Computed values

DFT-PBEsol gives Al3N2P (space group P3m1) an average DOS within approximately ±0.4 eV of the Fermi level of 0.068 states/eV per atom.